When the H interstitial at the SiO2/Si0.75Ge0.25(001) interface (Si0.75Ge0.25 strained to Si) (1.0 Å deep in the amorphous SiO2 measured from interface #2, number of bonds: 1 to O for charge +1 e, 1 to Si for charge -1 e) is calculated with HISS (remark: one site in one model; shallow levels aren't counted; its rebonding leaves an atom further out short of a bond), the thermodynamically stable charge state for EF at the Si0.75Ge0.25 valence band maximum is 1 e and the thermodynamically stable charge state at EF = E_CBM in Si0.75Ge0.25 is -1 e.